{"compound": "MoZrBa2O6", "space_group": "Fm-3m", "system": "-3.6% uniaxial strain along [111]", "method": "DFT (LDA)", "volume [Å³ per atom]": 13.3}
{"compound": "SnZrBa2O6", "space_group": "Fm-3m", "system": "+1.2% shear strain between [001] and [110]", "method": "DFT (r2SCAN)", "remark": "doubtful", "hole mass (harmonic mean over directions) [m_e]": 1.230}
{"compound": "CoPtGeSi", "space_group": "P4mm", "method": "PET-OMat-S (machine-learned potential)", "lowest optical phonon at the zone centre (negative if imaginary) [cm⁻¹]": 119.7}
{"compound": "MoWN2", "space_group": "P-6m2", "system": "+2.4% biaxial strain in the (0001) plane", "method": "DFT (LDA)", "density of states within about 0.4 eV of the Fermi level [states/eV per atom]": 0.457}